Simulation summary

1. Rh(CH₂CHCH₂)₃* → Rh(CH₂CHCH₂)₂(CH₂CHCH)* + H* on Rh(211) precovered with 7.3 CO/nm², 1.78 nm² cell: r2SCAN+rVV10//rev-vdW-DF2 (remark: the same calculation in rev-vdW-DF2 missed its lab check on clean surfaces' barriers; the barrier may be too high, as the path starts above the reactants' lowest state; the slab's lower magnetic state isn't used; it binds differently on the clean surface) coverage-induced shift of the transition-state energy from its clean-surface value, both relative to the gas phase 2.03 eV
2. zinc blende indium phosphide in F-43m, P-site Ga (GaP), charge -1, spin 1/2, about C1 symmetry, nucleus: In with 1 Ga at 2.53 Å and 3 P at 2.57 to 2.61 Å, 2.53 Å from the atom with the most spin: hybrid DFT (HSE06) (remark: the isotropic part lacks core polarization) ¹¹⁵In hyperfine A-tensor eigenvalue with the smallest absolute value 41.6 MHz, A(¹¹⁵In) principal value (second largest in magnitude) 48.4 MHz, ¹¹⁵In hyperfine A-tensor eigenvalue with the largest absolute value 85.7 MHz
3. Ga₂O₃ with an amorphous structure, Ga atom (bonded to 4 O; 3.25 Å from the defect) at an O vacancy holding two H (charge +2; as one H on metal and a hydroxyl; the missing O was bonded to 3 Ga; nearest metals Ga at 1.8 Å, Ga at 1.8 Å, Ga at 2.3 Å, Ga at 2.9 Å and Ga at 3.3 Å): DFT (r2SCAN) (remark: not checked against measurements; a learned potential made the glass; without the cell's charged background, about 0.2 eV higher per unit of positive charge; with the core hole its sign may differ) initial-state ΔBE(Ga 1s) vs. the Ga mean in the defect-free film -0.25 eV, defect-induced initial-state shift in the Ga 1s binding energy of the same atom 0.07 eV
4. amorphous In-Ga oxide (In:Ga = 1:2), Ga atom (bonded to 4 O; 2.95 Å from the defect) at an O vacancy holding two H (charge +2; as one H on metal and a hydroxyl; the missing O was bonded to 3 Ga; nearest metals Ga at 1.8 Å, Ga at 2.3 Å, Ga at 2.7 Å, Ga at 3.0 Å and Ga at 3.0 Å): DFT (r2SCAN) (remark: not checked against measurements; a learned potential made the glass; without the cell's charged background, about 0.2 eV higher per unit of positive charge; with the core hole its sign may differ) initial-state ΔBE(Ga 1s) vs. the Ga mean in the defect-free film 0.03 eV, defect-induced initial-state shift in the Ga 1s binding energy of the same atom 0.11 eV
5. α-cristobalite SiO2(101) with 4.9 single silanols per nm², reaction Zr-O-H* + InMe3 → Zr-O-InMe2* + CH4 (next cycle's ligand exchange; following O-H* + ZrCl4 → O-ZrCl3* + HCl and then O-ZrCl3* + H2O → O-ZrCl2(OH)* + HCl and then O-ZrCl2(OH)* + H2O → O-ZrCl(OH)2* + HCl and then O-ZrCl(OH)2* + H2O → O-Zr(OH)3* + HCl; the grafted Zr is bonded to one O and one OH of the surface), 1.63 nm² cell: transition-state theory on r2SCAN+rVV10 (remark: this method missed its lab check on barriers) base-10 logarithm of the forward reaction rate constant (s⁻¹) from the adsorbed complex at 400 °C 7.9
6. fluorinated anatase TiO2(101), with 5.2 terminal F and 5.2 bridging F per nm², after adsorbing 1.7 HF per nm², 1.16 nm² cell: r2SCAN+rVV10 (remark: a rebuilt layer, which a real surface needn't reach; from a provisional projection) mean ICOHP of the intact back bonds to F, O before the modification (lifted surface Ti bonded to 1 F of the added atoms) -3.52 eV, mean ICOHP of the intact back bonds to F, O after the modification (lifted surface Ti bonded to 1 F of the added atoms) -2.80 eV
7. gaseous C5F12, name: perfluoropentane: G0W0@ωB97X-D3(BJ)//ωB97X-D3(BJ) ionization energy of occupied level 1, counted from the highest, degenerate levels grouped 13.2 eV, ionization energy of occupied level 2, counted from the highest, degenerate levels grouped 14.7 eV, ionization energy of occupied level 3, counted from the highest, degenerate levels grouped 15.5 eV, ionization energy of occupied level 4, counted from the highest, degenerate levels grouped 16.1 eV, ionization energy of occupied level 5, counted from the highest, degenerate levels grouped 16.4 eV, ionization energy of occupied level 6, counted from the highest, degenerate levels grouped 16.8 eV
8. 4H-silicon carbide, C-site W (WC), 4H polytype, hexagonal (h) C site, charge +2, W relaxed off the site, like an interstitial beside a vacancy, no free-carrier scattering, averaged over directions: PBEsol (partly with r2SCAN force constants) + T-matrix and Boltzmann transport (remark: the same calculation in r2SCAN missed its lab check on dopants that give free carriers; the defect's scattering is probably a little low; from a small supercell, whose images affect the defect strongly) defect density threshold for 10% suppression of κ_ph at T = 300 K 5.9e+17 per cm³, defect density threshold for 50% suppression of κ_ph at T = 300 K 1.1e+19 per cm³
9. N on Si's site near the interface of nitrided SiO2 on Si(001), 2.6 Å into the Si from interface 1: TASK (remark: one site in one model; one charge is only metastable; includes a wider rearrangement of the stack; the same calculation in HSE06 missed its lab check) -1/-2 CTL with respect to the VBM of Si 1.10 eV
10. disilicon dinitride oxide in Cmc2₁, diffusion of interstitial vanadium, path: the lowest for long-range travel along one line, charge +2: DFT (PBEsol) (remark: not checked against measurements) migration energy barrier 0.71 eV
11. silicon nitride in P31c, α-Si3N4-type structure, in shear on (0001) along [-12-10], other stresses relaxed: RPBE (remark: not checked against measurements; the indices depend on the axes' setting, which may be turned 180° about c from the usual one; the crystal gives way abruptly) engineering shear strain γ at the ideal shear strength 31.5 %
12. amorphous In-Ga oxide (In:Ga = 3:1), In atom (bonded to 5 O; 3.48 Å from the defect) at interstitial H (charge +1; as a hydroxyl; nearest metals In at 2.7 Å, In at 2.7 Å, In at 2.8 Å, Ga at 3.1 Å and In at 3.5 Å): DFT (r2SCAN) (remark: such values missed their lab check, which had only other elements; a learned potential made the glass) ¹¹⁵In quadrupolar coupling constant C_Q -173 MHz, η (EFG) 0.82
13. hydroxylated monoclinic ZrO2(-111), with 4.5 bridging OH per nm², surface Zr atom (bonded to 6 O, and to N of the adsorbate; 1.3 Å below the adsorbate-free surface's top heavy atom) beside intact adsorbed (3-aminopropyl)triethoxysilane, coverage 0.75 per nm²: r2SCAN ΔSCF on r2SCAN+rVV10 geometries (remark: its lab check passed, but had no case like this; its calibration, in a metal, may not carry over; a bond of the surface opens; less sure for a transition metal in a compound) Zr 3d5/2 BE (vs. E_vac of the adsorbate-free surface, one-point calibration to experiment) 186.27 eV
14. amorphous In-Zn-O with In:Zn = 2:1, In atom (bonded to 6 O at 2.09 to 2.33 Å), defect-free, quenched sample 3: HSE06 on r2SCAN geometries (remark: such values missed their lab check, which had only other elements; a learned potential made the glass) ¹¹⁵In quadrupolar coupling constant C_Q 187 MHz
15. (111) CaF₂, reaction Ca* + F* + Si(CH3)3(OCH3)(g) → Ca(OCH3)* + SiF(CH3)3(g) at a top Ca atom (originally bonded to 7 F), 1.52 nm² cell: HSE06-D3(BJ)//r2SCAN+rVV10 (remark: not checked against measurements) reaction energy of ligand uptake 0.20 eV
16. one lead atom on free-standing graphene with a double vacancy whose 4 edge atoms are replaced by oxygen: rev-vdW-DF2 on r2SCAN+rVV10 geometries (remark: the same calculation in r2SCAN+rVV10 missed its lab check; the highest hop lies on one face, not in the crossing) energy at the penetration transition state, referenced to the free atom 0.98 eV, transition-state energy for passing through the sheet, relative to an adatom on the pristine sheet 1.45 eV